DFT results

We ran r²SCAN+rVV10 on Ac₂Th₂O₇ (Fd3̄m, no. 227) and found that its theoretical density is 8.87 g/cm3, its formation energy with respect to competing phases is 64 meV per atom and its cohesive energy of the solid is 7.58 eV per atom.
When La₃YSi₄O₁₃ (P1̄, no. 2) is calculated with r²SCAN, the theoretical density is 4.84 g/cm3, the formation energy with respect to competing phases is 42 meV per atom and the cohesive energy of the solid is 6.80 eV per atom.
When Nb₃Te₄Se₂ (C2/m, no. 12) is calculated with rev-vdW-DF2, the theoretical density is 7.01 g/cm3, the formation energy with respect to competing phases is -5 meV per atom and the total density of states (TDOS) at EF is 0.38 per eV per atom.
We ran r²SCAN on Sc2Zr3N6 (C2/m) and found that its theoretical density is 5.26 g/cm3, its formation energy with respect to competing phases is 76 meV per atom and its cohesive energy of the solid is 6.76 eV per atom.
We ran r²SCAN on CaIr2Si (Cmcm) and found that its theoretical density is 11.04 g/cm3, its formation energy with respect to competing phases is 305 meV per atom, its cohesive energy of the solid is 5.78 eV per atom and its total density of states (TDOS) at EF is 0.66 per eV per atom.
We ran r²SCAN+U on MnTi₂O₆ (P4₂/mnm, no. 136) and found that its theoretical density is 4.52 g/cm3 and its formation energy with respect to competing phases is 17 meV per atom.
We ran r²SCAN on ScNiAs (Pnma) and found that its theoretical density is 6.54 g/cm3, its formation energy with respect to competing phases is -30 meV per atom, its cohesive energy of the solid is 4.93 eV per atom and its total density of states (TDOS) at EF is 0.05 per eV per atom.
We ran r²SCAN on Sr₂₃SiO₂₄ (Pm, no. 6) and found that its theoretical density is 4.89 g/cm3, its formation energy with respect to competing phases is 72 meV per atom and its cohesive energy of the solid is 5.28 eV per atom.
When LaCuO3 (R-3c) is calculated with r²SCAN, the theoretical density is 7.24 g/cm3 and the cohesive energy of the solid is 5.54 eV per atom.
We ran r²SCAN+rVV10 on Na₁₈LiSr₂Mg₁₉RhBi₁₉ (P1, no. 1) and found that its theoretical density is 5.02 g/cm3, its formation energy with respect to competing phases is 49 meV per atom, its cohesive energy of the solid is 2.42 eV per atom and its total density of states (TDOS) at EF is 0.04 per eV per atom.
When CdPtO2(OH)2 (C2/m) is calculated with r²SCAN, the theoretical density is 7.22 g/cm3, the formation energy with respect to competing phases is 6 meV per atom and the cohesive energy of the solid is 3.83 eV per atom.
We ran r²SCANh on In₁₃Ga₁₄Sn₂P₂₇ (P1, no. 1) (NM calculation) and found that its theoretical density is 4.55 g/cm3.